DFT results

crystal  symmetry  theory  E$_f$ [eV atom⁻¹]
Ba6Ag2AuI3  C2/m  r2SCAN+rVV10  -1.00
monoclinic Pd$_4$Ge$_3$Si  Pm, monoclinic  DFT-r2SCAN  -0.44
orthorhombic Hf$_2$PdPt$_5$  Pbam, orthorhombic  DFT-r2SCAN  -1.11
Rb2LiCaCl5  Cmc21  r2SCAN+rVV10  -2.44
monoclinic NaCaZnScSi$_4$O$_{12}$  C2, monoclinic  DFT-r2SCAN  -3.02
monoclinic Ag$_2$Au$_6$Zn$_3$  C2/m, monoclinic  DFT-r2SCAN  -0.14
triclinic Ni$_2$RhPt$_8$  P$\bar{1}$, triclinic  DFT-r2SCAN  -0.05
TaV2Sb  P42/mmc  DFT-r2SCAN  -0.17
orthorhombic Sc$_3$MgO  Cmcm, orthorhombic  DFT-r2SCAN  -1.27
monoclinic ordered AgTe0.5Se0.5S  Cc, no. 9  DFT-r2SCAN  -0.09
triclinic C$_{16}$H$_{12}$ClN$_3$S  P$\bar{1}$, triclinic  r2SCAN+rVV10  0.03
orthorhombic Sr$_3$YNi$_2$O$_8$  Amm2, orthorhombic  r2SCAN+U  -2.43
trigonal Rb$_3$PaGe$_2$O$_8$  P$\bar{3}$m1, trigonal  DFT-r2SCAN  -2.40
C10H17NO3S  P-1  r2SCAN+rVV10  -0.33
monoclinic La$_5$Pd$_5$Zn$_2$  C2/m, monoclinic  DFT-r2SCAN  -0.72
cubic GdRuGa$_3$  Pm$\bar{3}$m, cubic  DFT-r2SCAN  -0.60